Simulation summary

Crystal; System; Functional; Remark; Minimum principal value of the onsite force-constant tensor Φ_ii of the calcium atom [eV/Å²]; on-site IFC of Ca (intermediate axis) [eV/Å²]; Maximum principal value of the onsite force-constant tensor Φ_ii of the calcium atom [eV/Å²]
diamond (C); Ca_C, charge +2, 2 unpaired electrons; r2SCAN; rough, as its spin state depends on the k-points; 20.3; 20.4; 23.6